{"compound": "Ca5Mg4V6O24", "space_group": "#5", "system": "(1 1 0) face", "method": "r²SCAN", "remark": "may be polar", "surface energy [J m⁻²]": 1.47}
{"compound": "Hf3Co2CuInSb2", "space_group": "#44", "system": "(1 4 1) face, nonmagnetic calculation", "method": "r²SCAN", "remark": "may be polar", "surface energy [J m⁻²]": 2.08}
{"compound": "ZrPt", "space_group": "P4/nmm", "system": "(110) surface", "method": "r²SCAN", "surface energy [J m⁻²]": 1.39}
{"compound": "Al3BC", "space_group": "P63cm", "system": "(21-30) surface", "method": "r²SCAN", "surface energy [J m⁻²]": 1.88}
{"compound": "MnFe6Co", "space_group": "#166", "system": "(01-18) face", "method": "r²SCAN", "surface energy [J m⁻²]": 2.40}
{"compound": "NaSr2Ni2Zn", "space_group": "#164", "system": "(0001) face, nonmagnetic calculation", "method": "r2SCAN+rVV10", "surface energy [J m⁻²]": 0.28}
{"compound": "MnAs2O6", "space_group": "#162", "system": "(10-12) face", "method": "r2SCAN+U", "surface energy [J m⁻²]": 0.90}
{"compound": "GaAl2GeSiAs3", "space_group": "#160", "system": "(11-20) face", "method": "r²SCAN", "surface energy [J m⁻²]": 0.94}